Simulation summary

Task: estimate the GGA-PBEsol result for a single Rh adatom at an Ta-substituted B-type step of Rh(111), with every second edge atom replaced by Ta (remark: the same calculation in r2SCAN+rVV10 missed its lab check on barriers; the added element's arrangement is assumed).
Answer: hopping barrier on the upper terrace 0.232 eV, hopping barrier along the step's foot 0.820 eV, barrier for descending the step by a hop, from its upper edge 0.525 eV, Ehrlich-Schwoebel barrier by a hop (descent saddle less terrace saddle) -0.177 eV, barrier for descending the step by exchange, from its upper edge 0.173 eV and Ehrlich-Schwoebel barrier by exchange (descent saddle less terrace saddle) -0.529 eV

Task: estimate the r2SCAN-D4//ωB97X-D3(BJ) result for gas-phase negative ion formation via e⁻ + SnH2Br → SnHBr + H⁻ (remark: not checked against measurements).
Answer: thermochemical threshold energy at 0 K 1.01 eV

Q: What does ωB97M-V//r2SCAN+rVV10 give for bis(N,N'-diisopropylacetamidinato)magnesium adsorbed on α-cristobalite SiO2(101) with 4.9 single silanols per nm² (coverage 0.61 per nm², reacted: MgC16H36N4 (with H2 from the surface, on O), 2 Mg-N bonds opened) (remark: the same calculation in r2SCAN+rVV10 missed its lab check; other products may be lower)?
A: The reactive adsorption energy from the gas (negative if exothermic) is -3.69 eV.

Q: What does ωB97M-V//ωB97X-D3(BJ) give for gaseous MoSF2⁻ (quartet, anion of: difluorosulfidomolybdenum)?
A: The electronic energy of the doublet relative to the quartet is 0.22 eV.